Q: What does DFT-r2SCAN give for Rb₂AcYTe₂S₂ (P2/m)?
A: The one-third of the trace of the high-frequency dielectric tensor is 4.769 and the directionally averaged long-wavelength refractive index is 2.184.

Task: estimate the DFT-r2SCAN result for CsRbSb₂STe₃ (P1).
Answer: one-third of the trace of the high-frequency dielectric tensor 6.111 and directionally averaged long-wavelength refractive index 2.472